{"compound": "a single Cu adatom on Cu(100) with a quarter monolayer of N", "method": "r2SCAN+rVV10", "remark": "this method missed its lab check on metal adatoms; the added element's arrangement is assumed", "adatom adsorption energy E_ads (gas-phase atom as zero, negative if bound) [eV]": -3.102}